Computed values

LDA run on Ga2PSb (space group I-42d), arsenic substituting for phosphorus, 1 in 10 (remark: doubtful: it includes the strain energy of another functional's geometry) finished: substitutional energy = 0.15 eV
PBEsol run on Ga2In3PSb4 (space group Imm2), arsenic substituting for antimony (site 1 of 4), 1 in 12 finished: substitutional energy = -0.21 eV
BEEF-vdW run on Cu2ZnSiSe4 (space group Pmn21), Ga substituting for Zn, 1 in 4 (remark: doubtful: it includes the strain energy of another functional's geometry) finished: substitutional energy = 1.04 eV
PBEsol run on Al3Ga5N6P2 (space group Cm), tin substituting for phosphorus (next to 3 Al and 1 Ga), 1 in 4 finished: substitutional energy = 4.01 eV
BEEF-vdW run on C6Si3Ta2Ti (space group P3m1), boron substituting for carbon (site 5 of 6), 1 in 18 (remark: doubtful: it includes the strain energy of another functional's geometry) finished: substitutional energy = 1.28 eV
LDA run on Ni7Ta (space group P-6m2), copper substituting for nickel (site 1 of 3), 1 in 21 (remark: doubtful: it includes the strain energy of another functional's geometry) finished: substitutional energy = 0.01 eV
r2SCAN+rVV10+SOC run on MoP (space group P3m1), strontium substituting for molybdenum, 1 in 18 (remark: doubtful: it includes the strain energy of another functional's geometry) finished: substitutional energy = 3.42 eV
LDA run on Sc2NbSi2 (space group P4/mbm), Hf substituting for Nb, 1 in 6 (remark: doubtful: it includes the strain energy of another functional's geometry) finished: substitutional energy = -0.08 eV